{"compound": "amorphous form of InGaZnO₄", "system": "O atom (bonded to 2 In and 2 Zn; 2.63 Å from the defect) at an O vacancy holding two H (charge 0; as two H on metals; the missing O was bonded to 1 In and 2 Ga; nearest metals Ga at 2.0 Å, Ga at 2.0 Å, In at 2.4 Å, Zn at 2.9 Å and Zn at 3.0 Å)", "method": "r2SCAN", "remark": "not checked against measurements; a learned potential made the glass; with the core hole its sign may differ", "initial-state O 1s core-level binding energy shift relative to the O average in the defect-free film [eV]": -0.12, "initial-state O 1s core-level binding energy shift relative to the same atom in the defect-free structure [eV]": -0.19}